Crystal & System & Theory & Remark & Activation energy of the vacancy hop relative to Mo's own (barrier difference less binding) [eV] \\
\hline
Si_Mo in a-Mo2C & unweighted average over sites & PBEsol on r2SCAN geometries & not checked against measurements; a learned potential made the glass; some hops differ from the host atom's; only 2 sites gave a value; sites were chosen for an easy hop of the host's atom & -0.59 \\